Simulation summary

Bi2CaS4, neutral Vac_Bi center in a sheet, 28-site supercell, all Δμ = 0 relative to the elemental phases
functional: DFT (LDA)
remark: doubtful: it includes the strain energy of another functional's geometry
E_f: 2.8 eV

WO3 [P-421m], Au substituting for W, 1 in 8
functional: vdW-DF-cx
remark: doubtful
total magnetic moment per cell: 0.000 Bohr magnetons
largest local magnetic moment (spin contribution): 0.000 Bohr magnetons

ScIrGa [P-62m], (10-10) surface, 18.2 Å film
functional: DFT-HSE06
electronic DOS in a window of about ±0.2 eV centered on the Fermi energy: 0.476 states/eV per atom

Co2PtNi2Al3 [Cmmm], neutral Ni-on-Pt antisite, 32-atom cell, from the pure elements
functional: DFT-HSE06
remark: doubtful: it includes the strain energy of another functional's geometry
E_f: 0.6 eV

orthorhombic CaCu2GaGe [Imm2], neutral Vac_Ge center, 25-atom supercell
functional: DFT-HSE06
electronic DOS in a window of about ±0.4 eV centered on the Fermi energy: 0.316 states/eV per atom

tetragonal C3Hf2Nb(001) surface [I4/mmm], d_slab = 6.8 Å
functional: DFT-PBEsol
WF: 3.6 eV

tetragonal Al3Au4La2Si [P-4m2]
functional: OFR2
electronic DOS in a window of about ±0.4 eV centered on the Fermi energy: 0.493 states/eV per atom

cubic Bi4U3Y [Pm-3m]
functional: DFT-HSE06
E_form: -0.9 eV per atom

trigonal Mn3Ti [P3m1], neutral Vac_Mn center (site 4 of 5), Mn-rich limit, 36-atom supercell
functional: vdW-DF2
remark: doubtful: it includes the strain energy of another functional's geometry
E_f: 1.1 eV

Pb2Cd6Se4Te3S [Fmm2]
functional: DFT-PBEsol
electron effective mass: 0.24 m0

rhombohedral Cd5SSe3Te(11-20) surface [R3m], d_slab = 6.5 Å
functional: DFT-r2SCAN
EA: 3.9 eV

Ta5GaB2 [Fmmm], neutral Ga vacancy, 32-atom cell, from the pure elements
functional: r²SCAN+D3(BJ)
E_f: 4.4 eV